Formula; Symmetry; Case; Method; Remark; Result
Pca2_1 Hf0.5Zr0.5O2 (101) slab in vacuum (6 cation layers); -; polar axis c, Hf and Zr in alternate planes, 1×2 cell, with 1 × (O²⁻ added on the positive face and O²⁻ taken off on the negative face) per 74 Å² cell; LDA on r2SCAN+rVV10 geometries; not checked against measurements; "surface energy (mean of both faces) 1.93 J/m^2; total energy relative to the bulk m-phase (P21/c) 781.5 meV per cation; parent bulk phase energy with the monoclinic (P21/c) bulk set to zero 43.3 meV per cation; ΔE per added surface charge pair vs. the bare slab (ΔE < 0 is favorable) -1.572 eV; vacuum-level shift on going from the negatively to the positively polarised face 0.52 eV"
an isolated pair of neutral Sb and Ta atoms; -; lowest electronic state found, classical scattering by the repulsive part of the potential, Ta striking Sb at rest, by laboratory energy; scalar-relativistic r2SCAN; not checked against measurements; "−(1/N)(dE/dx)_n at E = 249 eV 674 eV Å²; −(1/N)(dE/dx)_n at E = 746 eV 1300 eV Å²; −(1/N)(dE/dx)_n at E = 2486 eV 2470 eV Å²; −(1/N)(dE/dx)_n at E = 7458 eV 4180 eV Å²"
the gas-phase reaction RuCpEt(CO)2 → RuEt(CO)2 + Cp; -; -; CCSD(T)//PBE0-D3(BJ); not checked against measurements; BDE at 298 K 398.3 kJ/mol
gaseous AlCl; -; name: aluminium monochloride; ωB97M-V//ωB97X-D3(BJ); -; "IE_v 9.37 eV; ionization energy (adiabatic) 9.29 eV"
reaction Ni(dmap)2* → Ni(dmap)* + dmap* on Ni(111); -; dmap: 1-dimethylamino-2-propoxide; optB88-vdW//rev-vdW-DF2; "the same calculation in rev-vdW-DF2 missed its lab check; DFT didn't follow the whole path"; "activation energy from the adsorbed reactant 0.82 eV; TS energy vs. gas-phase reactant -1.71 eV"
gas-phase dissociation W(NtBu)2⁺ → W(NtBu)⁺ + NtBu; -; -; ωB97M-V//ωB97X-D3(BJ); not checked against measurements; dissociation energy at 0 K 5.22 eV
L12 TiIr3; Pm-3m, #221; -; GGA-PBEsol; not checked against measurements; "electron-phonon coupling constant λ 0.394; electron–phonon transport coupling parameter 0.409; ω_log 17.6 meV"
surface-bound CO on the (111) facet of rhodium; -; 1.01 nm² cell; rev-vdW-DF2; -; "work function Φ at 12.9 nm⁻² 7.44 eV; average QTAIM (Bader) charge per adsorbate at 12.9 nm⁻² -0.18 e; work function Φ at 15.9 nm⁻² 7.61 eV; average QTAIM (Bader) charge per adsorbate at 15.9 nm⁻² -0.17 e"
α-Ge; -; pair made of a single vacancy and a F interstitial, net spin 1 μB at charge 0 and 2 μB at charge -1; HISS + one-dimensional multiphonon theory with HSE06 coupling; "the spin is unsure; other routes probably dominate; such values missed their lab check badly, and real capture can be far faster"; direct MPE electron capture cross section at 300 K (initial charge 0) 1.8e-21 cm²
near-interface regular oxygen atom, a-Al2O3 on a-InGaZn4O7; -; 0.2 Å into the amorphous InGaZn4O7 from interface 2, total charge +1, reaction: O-H → H on another O, sought towards the channel's middle; HISS + transition-state theory with a kT/h prefactor; "one path at one site in one model; may include a change elsewhere in the stack; not checked against measurements"; "log10 of the zero-point-energy-corrected forward reaction frequency in Hz (s⁻¹) at 125 °C 4.0; log10 of the zero-point-energy-corrected forward reaction frequency in Hz (s⁻¹) at 400 °C 7.8; log10 k_−1 (k_−1 in s⁻¹, reverse step, ZPE-corrected) at 125 °C 8.3; log10 k_−1 (k_−1 in s⁻¹, reverse step, ZPE-corrected) at 400 °C 10.4"
interstitial fluorine in amorphous indium gallium zinc oxide (In:Ga:Zn = 4:2:3); -; charge -1, as a fluoride ion, with F bonded to Zn at 2.01 Å, In at 2.35 Å, Zn at 2.46 Å; r²SCAN; a learned potential made the glass; "highest defect-mode frequency in the harmonic, fixed-host approximation 346 cm⁻¹; Bader effective charge of that F -0.81 e"
Zr-substituted HfO2 (monoclinic, P21/c) with a Zr cation fraction of 75%; -; stress-free, one quasi-random Zr24Hf8O64 cell; r²SCAN; not checked against measurements; energy difference from the polar Pca2_1 phase, E − E(Pca2_1) -53.0 meV per formula unit
gaseous YEtCl2; -; name: dichloro(ethyl)yttrium; binary-encounter-Bethe (BEB) theory on Hartree-Fock orbitals with an ωB97M-V threshold; "not checked against measurements; Hartree-Fock's electronic state may differ from DFT's"; "kiz (Maxwellian, Te = 2 eV) 4.3e-16 m³/s; kiz (Maxwellian, Te = 3 eV) 3.5e-15 m³/s; kiz (Maxwellian, Te = 5 eV) 2.3e-14 m³/s; kiz (Maxwellian, Te = 10 eV) 1.1e-13 m³/s"
amorphous Al2O3 with 7.2 OH/nm²; -; "reaction [C4H12NSi]* + Ru(tmm)(CO)3 → [C4H12NSi]Ru(tmm)(CO)2* + CO (Ru(tmm)(CO)3 = tricarbonyl(trimethylenemethane)ruthenium) at a full inhibitor layer of bis(dimethylamino)dimethylsilane (bound by SiMe2(NMe2)2 + H* → SiC4H12N* + C2H7N; 1.8 per nm²), less one molecule per cell,, 1.11 nm² cell"; r2SCAN+rVV10; "an unconfirmed saddle; one patch of a glass that a learned potential made; the slab has a lower form"; "net Bader charge of the reacting N atom at the TS -1.44 e; net Bader charge of the reacting Ru atom at the TS 0.89 e; net Bader charge of the reacting C atom at the TS 1.12 e"
Gd/Ta co-substituted Hf0.5Zr0.5O2 (monoclinic, P21/c) with cation fractions of 6.25% and 6.25%, respectively; -; stress-free, one quasi-random Hf14Zr14Gd2Ta2O64 cell; r²SCAN; "not checked against measurements; 4f levels left out"; theoretical band gap (counting any defect levels) 4.03 eV
the gas-phase dissociative ionization e⁻ + N(OH) → N + OH⁺ + 2 e⁻; -; -; ωB97M-V//ωB97X-D3(BJ); not checked against measurements; minimum energy thermochemically required for the reaction at 0 K 16.12 eV